a freestanding ZrO₂ membrane with (010) faces and 6 cation layers, derived from the polar oIII polymorph (Pca2_1) (polar axis c, 2×1 cell, bare, doped with 2 N for O and 1 O vacancy per 54 Å² cell, dopants in the second cation layer) was studied in r2SCAN+rVV10 (remark: not checked against measurements; the doped film is only metastable; the k-mesh can miss a band edge), where its ionization potential (IP) at the face nearest the dopants equals 7.60 eV, its ionization potential on the side away from the dopants equals 7.86 eV, its electron affinity (EA) at the face closest to the dopants equals 4.08 eV, its electron affinity χ on the far side of the film equals 4.34 eV and its calculated E_gap (counting any surface states) equals 3.52 eV.
a free-standing (001) slab of monoclinic (P21/c) Hf₀.₅Zr₀.₅O₂ with 6 cation layers (Hf and Zr in alternate planes, 2×1 cell, bare, doped with 1 Mg for Hf and 1 O vacancy per 53 Å² cell, dopants in the second cation layer at the face with the lower vacuum level before doping) was studied in one-shot HSE06 on r2SCAN+rVV10 orbitals and geometries (remark: not checked against measurements; the k-mesh can miss a band edge), where its IE at the face with the higher vacuum level in the undoped film equals 8.88 eV, its surface ionization energy, face with the lower undoped-film vacuum level equals 8.89 eV, its electron affinity at the face with the higher pre-doping vacuum level equals 3.22 eV, its E_A at the face with the lower vacuum level prior to doping equals 3.23 eV and its calculated E_gap (counting any surface states) equals 5.65 eV.
Within r2SCAN+rVV10, a free-standing (-111) film of 6 cation layers cut from monoclinic (P21/c) ZrO2 (bare, doped with 2 Nd for Zr and 1 O vacancy per 44 Å² cell, dopants in the outermost cation layer) (remark: not checked against measurements; the k-mesh can miss a band edge; 4f levels left out) is found to have an ionization potential (IP) at the face nearest the dopants of 5.56 eV, an ionization potential on the side away from the dopants of 6.85 eV, an electron affinity (EA) at the face closest to the dopants of 1.67 eV, an electron affinity χ on the far side of the film of 2.96 eV and a calculated E_gap (counting any surface states) of 3.89 eV.
a slab model of the tetragonal Hf₀.₅Zr₀.₅O₂ (112) surface (P42/nmc, free-standing, 8 cation layers) (orientation referred to a 3.6 Å × 3.6 Å × 5.2 Å cell, cation planes alternately Hf and Zr, 1 surface O replaced 1:1 with NH per 37 Å² on each face) was studied in one-shot HSE06 on r2SCAN+rVV10 orbitals and geometries (remark: this method missed its lab check; it may have no barrier to the lower form; sensitive to the arrangement of H; only metastable; the k-mesh can miss a band edge), where its bulk-referenced ionization potential (average of the two surfaces) equals 7.30 eV.
a slab model of the tetragonal Hf₀.₅Zr₀.₅O₂ (101) surface (P42/nmc, free-standing, 6 cation layers) (hkl w.r.t. the 3.6 × 3.6 × 5.2 Å cell, planes alternately Hf and Zr, clean surfaces, 1 Zn_Hf and 1 V_O in a 45 Å² lateral cell, dopants at the film centre) was studied in one-shot HSE06 on r2SCAN+rVV10 orbitals and geometries (remark: not checked against measurements; the doped film is only metastable; the k-mesh can miss a band edge), where its ionization energy (IE) on the side with the higher vacuum energy equals 7.90 eV, its IE (lower-E_vac face) equals 7.65 eV, its E_vac − E_CBM at the surface with the higher vacuum level equals 2.33 eV, its electron affinity relative to the lower of the film's two vacuum levels equals 2.08 eV and its calculated E_gap (counting any surface states) equals 5.57 eV.
Within r2SCAN+rVV10, a freestanding Hf₀.₅Zr₀.₅O₂ membrane with (100) faces and 6 cation layers, derived from the polar oIII polymorph (Pca2_1) (P along c, Hf/Zr alternating planes, 1×2, bare, 2×Dy_Hf and 1×V_O per 51 Å² cell, dopants in cation layer 2 from the undoped film's lower-vacuum-level face) (remark: not checked against measurements; the doped film is only metastable; the k-mesh can miss a band edge; 4f levels left out) is found to have an IE at the face with the higher vacuum level in the undoped film of 7.58 eV, a surface ionization energy, face with the lower undoped-film vacuum level of 7.02 eV, an electron affinity at the face with the higher pre-doping vacuum level of 3.92 eV, an E_A at the face with the lower vacuum level prior to doping of 3.35 eV and a calculated E_gap (counting any surface states) of 3.67 eV.
Within r2SCAN+rVV10, an unsupported 6-cation-layer slab model of the rutile (P42/mnm) TiO₂ (110) surface (p(2×1), clean surfaces, 2 substitutional Gd at Ti sites with 1 O vacancy per 38 Å² cell, dopants in the surface cation layer) (remark: not checked against measurements; includes a lasting rearrangement of the host; the k-mesh can miss a band edge; 4f levels left out) is found to have an ionization potential (IP) at the face nearest the dopants of 7.10 eV, an ionization potential on the side away from the dopants of 7.59 eV, an electron affinity (EA) at the face closest to the dopants of 4.84 eV, an electron affinity χ on the far side of the film of 5.32 eV and a calculated E_gap (counting any surface states) of 2.26 eV.
a freestanding (111) film of cubic-phase CeO₂ (fluorite, space group Fm-3m) with a thickness of 5 cation layers (1 O per face in a 51 Å² surface unit cell, each replaced with 2 Cl) was studied in one-shot HSE06 on r2SCAN+rVV10 orbitals and geometries (remark: this method missed its lab check; the k-mesh can miss a band edge), where its bulk-referenced ionization potential (average of the two surfaces) equals 8.64 eV.
Within r2SCAN+rVV10, an unsupported 4-cation-layer slab model of the rutile (P42/mnm) SnO₂ (110) surface (2×1 surface unit cell, area 43 Å², HF adsorbed on both sides, 4 on each) (remark: not checked against measurements; some molecules are loosely bound and turn easily; sensitive to the arrangement of H; the k-mesh can miss a band edge) is found to have an energy from the valence band maximum to the vacuum level (average of both surfaces) of 8.99 eV, an electron affinity χ (two-surface average) of 6.72 eV and a calculated E_gap (counting any surface states) of 2.26 eV.
an unsupported 4-cation-layer slab model of the rutile (P42/mnm) GeO₂ (110) surface (2×1 surface unit cell, area 36 Å², HF adsorbed on both sides, 2 on each) was studied in r2SCAN+rVV10 (remark: the same calculation in HSE06 missed its lab check; sensitive to the arrangement of H; the k-mesh can miss a band edge), where its bulk-referenced ionization potential (average of the two surfaces) equals 8.15 eV.
Within HSE06 on r2SCAN+rVV10 geometries, a P-3m1 hexagonal La₂O₃ (011̄1) film, free-standing, 6 cation layers (indices based on a 3.9 × 3.9 × 6.1 Å unit cell, +2% in-plane biaxial strain, no adsorbates) (remark: not checked against measurements; the k-mesh can miss a band edge) is found to have an energy from the valence band maximum to the vacuum level (average of both surfaces) of 5.54 eV, an electron affinity χ (two-surface average) of 0.95 eV and a calculated E_gap (counting any surface states) of 4.58 eV.
a free-standing (111) film of 6 cation layers cut from monoclinic (P21/c) ZrO2 (bare, doped with 2 Gd for Zr and 1 O vacancy per 49 Å² cell, dopants in the outermost cation layer) was studied in r2SCAN+rVV10 (remark: not checked against measurements; the k-mesh can miss a band edge; 4f levels left out), where its ionization potential (IP) at the face nearest the dopants equals 6.61 eV, its ionization potential on the side away from the dopants equals 6.89 eV, its electron affinity (EA) at the face closest to the dopants equals 2.64 eV, its electron affinity χ on the far side of the film equals 2.92 eV and its calculated E_gap (counting any surface states) equals 3.97 eV.
a freestanding Hf₀.₅Zr₀.₅O₂ membrane with (100) faces and 6 cation layers, derived from the polar oIII polymorph (Pca2_1) (polar axis c, Hf and Zr in alternate planes, 1×2 cell, bare, doped with 1 Y for Hf and 1 interstitial H per 51 Å² cell, dopants in the outermost cation layer at the face with the lower vacuum level before doping) was studied in r2SCAN+rVV10 (remark: not checked against measurements; the doped film is only metastable; the k-mesh can miss a band edge), where its IE at the face with the higher vacuum level in the undoped film equals 7.59 eV, its surface ionization energy, face with the lower undoped-film vacuum level equals 6.15 eV, its electron affinity at the face with the higher pre-doping vacuum level equals 3.54 eV, its E_A at the face with the lower vacuum level prior to doping equals 2.10 eV and its calculated E_gap (counting any surface states) equals 4.05 eV.
a vacuum-separated HfO₂ (001) slab containing 6 cation planes and constructed from the antipolar orthorhombic structure (space group Pbca) (indexed on a 10.0 × 5.2 × 5.0 Å cell, clean surfaces, 1 Al substituting for Hf and 1 interstitial H per 52 Å² cell, dopants in the subsurface cation layer) was studied in r2SCAN+rVV10 (remark: not checked against measurements; includes a lasting rearrangement of the host; includes a move of the H to the surface; the k-mesh can miss a band edge), where its ionization potential (IP) at the face nearest the dopants equals 6.07 eV, its ionization potential on the side away from the dopants equals 7.09 eV, its electron affinity (EA) at the face closest to the dopants equals 2.03 eV, its electron affinity χ on the far side of the film equals 3.05 eV and its calculated E_gap (counting any surface states) equals 4.04 eV.
Within r2SCAN+rVV10, a free-standing (110) film of 4 cation layers cut from α-PbO2-type (Pbcn) TiO2 (indexed on a 4.5 × 5.5 × 4.9 Å cell, with 2 HF taken up on each face per 35 Å² cell) (remark: not checked against measurements; sensitive to the arrangement of H; the k-mesh can miss a band edge) is found to have an energy from the valence band maximum to the vacuum level (average of both surfaces) of 8.18 eV, an electron affinity χ (two-surface average) of 4.97 eV and a calculated E_gap (counting any surface states) of 3.21 eV.
a free-standing (1̄11) slab of monoclinic (P21/c) ZrO₂ with 6 cation layers (2×1 lateral cell (89 Å²), no adsorbates, 2 substitutional La at Zr sites and 1 V_O, dopants in the subsurface cation layer) was studied in one-shot HSE06 on r2SCAN+rVV10 orbitals and geometries (remark: not checked against measurements; the k-mesh can miss a band edge), where its ionization potential (IP) at the face nearest the dopants equals 7.40 eV, its ionization potential on the side away from the dopants equals 7.58 eV, its electron affinity (EA) at the face closest to the dopants equals 2.54 eV, its electron affinity χ on the far side of the film equals 2.71 eV and its calculated E_gap (counting any surface states) equals 4.87 eV.